Simulation summary

- MnFeCo6 in P4/mmm, -0.8% uniaxial strain along [110]: MACE-MPA-0 (machine-learned potential) ΔE vs. the undeformed cell 0.339 meV atom⁻¹, uniaxial normal stress (compression negative) -1.256 GPa
- Si2GeO6 in C2, (001) biaxial strain, ε∥ = +3%, ε⊥ = 0: PBE ΔE vs. the undeformed cell 5.749 meV atom⁻¹, mean in-plane normal stress in the tension-positive convention 2.264 GPa
- platinum monosulfide in P42/mmc, biaxial ε∥ = -0.75%, (001) plane: GFN1-xTB (tight binding) (remark: doubtful: it relaxed to a cell whose proportions differ from the given one's by over 8%) ΔE vs. the undeformed cell 0.562 meV atom⁻¹, mean in-plane normal stress in the tension-positive convention -0.647 GPa
- LiSbO2 in P4mm, -0.8% strain applied along the [110] axis: LDA ΔE vs. the undeformed cell 0.443 meV atom⁻¹, uniaxial normal stress (compression negative) -1.467 GPa
- InAlP2 in R3m, (0001) biaxial strain, ε∥ = +2%, ε⊥ = 0: PET-OMat-S (machine-learned potential) ΔE vs. the undeformed cell 9.521 meV atom⁻¹, mean in-plane normal stress in the tension-positive convention 3.090 GPa
- CsTlF3 in Fm-3m, +0.8% biaxial strain in the (110) plane: PBEsol ΔE vs. the undeformed cell 0.260 meV atom⁻¹, mean in-plane normal stress in the tension-positive convention 0.293 GPa
- Mg2GeSnO6 in Cc, biaxial ε∥ = +1.5%, (100) plane: PBE ΔE vs. the undeformed cell 2.189 meV atom⁻¹, mean in-plane normal stress in the tension-positive convention 1.980 GPa
- hafnia in C2/m, biaxial ε∥ = -1.6%, (100) plane: PBE ΔE vs. the undeformed cell 6.607 meV atom⁻¹, mean in-plane normal stress in the tension-positive convention -4.366 GPa
- Ti2PdAu in Pmm2, +0.75% uniaxial strain along [001]: EAM (force field) ΔE vs. the undeformed cell 0.247 meV atom⁻¹, uniaxial normal stress (compression negative) 0.632 GPa
- Sn3SiGe5C9 in P31m, biaxial ε∥ = -2%, (0001) plane: PBEsol (remark: doubtful) ΔE vs. the undeformed cell 14.32 meV atom⁻¹
- Ba3SrO4 in Pm-3m, +1.5% shear strain between [110] and [001]: r2SCAN ΔE vs. the undeformed cell 0.543 meV atom⁻¹, shear component of the stress tensor 0.569 GPa
- InGaY2N4 in P-42m, biaxial ε∥ = -1.5%, (100) plane: SevenNet-0+D3(BJ) (machine-learned potential) ΔE vs. the undeformed cell 2.543 meV atom⁻¹, mean in-plane normal stress in the tension-positive convention -1.738 GPa
- titania in P3221, (0001) biaxial strain, ε∥ = +1.6%, ε⊥ = 0: LAK ΔE vs. the undeformed cell 4.399 meV atom⁻¹, mean in-plane normal stress in the tension-positive convention 2.583 GPa
- wurtzite BeTe in P63mc, +1.5% biaxial strain in the (0001) plane: vdW-DF-cx ΔE vs. the undeformed cell 7.114 meV atom⁻¹, mean in-plane normal stress in the tension-positive convention 3.233 GPa
- HgZnS2 in P3m1, -1.5% strain applied along the [11-20] axis: PBEsol ΔE vs. the undeformed cell 1.045 meV atom⁻¹, uniaxial normal stress (compression negative) -0.898 GPa
- Cd2AsCl in P3m1, +1% strain applied along the [0001] axis: PW91 ΔE vs. the undeformed cell 0.197 meV atom⁻¹, uniaxial normal stress (compression negative) 0.190 GPa
- GeSi3O8 in C2/m, biaxial ε∥ = -1.6%, (001) plane: rigid-ion Morse (force field) ΔE vs. the undeformed cell 8.462 meV atom⁻¹, mean in-plane normal stress in the tension-positive convention -9.977 GPa
- Sr2Pb2O3S in Fmm2, biaxial ε∥ = -0.8%, (001) plane: rev-vdW-DF2 ΔE vs. the undeformed cell 0.733 meV atom⁻¹, mean in-plane normal stress in the tension-positive convention -0.635 GPa
- Al3Ni2 in R-3m, +3% biaxial strain in the (11-20) plane, other dimensions held: SevenNet-l3i5 (machine-learned potential) ΔE vs. the undeformed cell 19.84 meV atom⁻¹, mean in-plane normal stress in the tension-positive convention 6.870 GPa
- NaLiCu2O4 in P-1, +1.5% biaxial strain in the (010) plane, other dimensions held: MACE-MPA-0 (machine-learned potential) ΔE vs. the undeformed cell 2.258 meV atom⁻¹, mean in-plane normal stress in the tension-positive convention 2.076 GPa
- Ta3WC4 in R-3m, +1% strain applied along the [0001] axis: PET-MAD-S 1.6 (machine-learned potential) ΔE vs. the undeformed cell 0.840 meV atom⁻¹, uniaxial normal stress (compression negative) 2.543 GPa
- AlInN2 in R-3m, +2.25% strain applied along the [0001] axis: PET-OMat-S (machine-learned potential) ΔE vs. the undeformed cell 6.931 meV atom⁻¹, uniaxial normal stress (compression negative) 9.439 GPa
- Ti3GeO8 in P3m1, biaxial ε∥ = +2%, (11-20) plane: optB88-vdW ΔE vs. the undeformed cell 5.603 meV atom⁻¹, mean in-plane normal stress in the tension-positive convention 1.992 GPa
- Li2PbSn in P4/mmm, +3% strain applied along the [110] axis: PBE (remark: doubtful) ΔE vs. the undeformed cell 3.069 meV atom⁻¹
- tausonite (STO), +1.5% [111] uniaxial strain, lateral dimensions fixed: rigid-ion Morse (force field) ΔE vs. the undeformed cell 2.781 meV atom⁻¹, uniaxial normal stress (compression negative) 4.860 GPa
- CaCdZnS3 in P3m1, biaxial ε∥ = +2%, (0001) plane: vdW-DF-C09 ΔE vs. the undeformed cell 5.011 meV atom⁻¹, mean in-plane normal stress in the tension-positive convention 1.592 GPa
- GaAl3AsSb3 in Cm, biaxial ε∥ = +1%, (100) plane: PET-OMAD-S (machine-learned potential) ΔE vs. the undeformed cell 1.935 meV atom⁻¹, mean in-plane normal stress in the tension-positive convention 1.123 GPa
- PtNi3GeSi3 in Pm, biaxial ε∥ = +1.2%, (010) plane: PET-OMat-S (machine-learned potential) ΔE vs. the undeformed cell 1.163 meV atom⁻¹, mean in-plane normal stress in the tension-positive convention 1.247 GPa
- Hg6SSe2Te3 in P3m1, +3.6% shear strain between [0001] and [1-100]: r2SCAN ΔE vs. the undeformed cell 1.532 meV atom⁻¹, shear component of the stress tensor 0.428 GPa
- BST50 in Amm2, biaxial ε∥ = +1.2%, (001) plane: r2SCAN ΔE vs. the undeformed cell 3.973 meV atom⁻¹, mean in-plane normal stress in the tension-positive convention 4.170 GPa
- Ba2ZrTiO6 in P4/mmm, (110) biaxial strain, ε∥ = +3%, ε⊥ = 0: rigid-ion Morse (force field) ΔE vs. the undeformed cell 27.16 meV atom⁻¹, mean in-plane normal stress in the tension-positive convention 9.633 GPa
- CuPt-ordered InGaSb2 in R3m, (0001) biaxial strain, ε∥ = +2.4%, ε⊥ = 0: PBE ΔE vs. the undeformed cell 10.51 meV atom⁻¹, mean in-plane normal stress in the tension-positive convention 2.046 GPa